At the PBE+U level, orthorhombic In4GdNa7 in C222_1, no. 20 shows a largest spin moment on one atom of 7.130 μB.